Simulation summary

When an O atom (bonded to 2 Ga and 1 Zn; 2.93 Å from the defect) at an O vacancy (charge 0; the missing O was bonded to 2 Ga and 1 Zn; nearest metals Ga at 1.5 Å, Ga at 1.7 Å, Zn at 2.5 Å, Ga at 3.5 Å and Ga at 3.8 Å) in amorphous oxide of Ga and Zn in the atomic ratio 1:1 is calculated with r²SCAN (remark: such values missed their lab check; a learned potential made the glass), the C_Q(¹⁷O) is 4.86 MHz and the EFG asymmetry parameter η is 0.21.